Computed values

With r²SCAN, we obtain for the 4H polytype of SiC containing 10^17.9 Al dopant atoms/cm³ after growth at 1750 °C with anion share 0.8 a log10 of the holes per cm³ of 17.38, a log10 of the solubility per cm³ of 20.20 and a supersaturation of -1.55 eV.